First-principles data

InAl3Ga3P4Sb3 [#8], biaxial ε∥ = -3%, (001) plane | r2SCAN (remark: without LO-TO splitting) | top zone-centre optical mode 451 1/cm
Hf4AgGa [I422] | PBEsol (remark: without LO-TO splitting) | top zone-centre optical mode 279 1/cm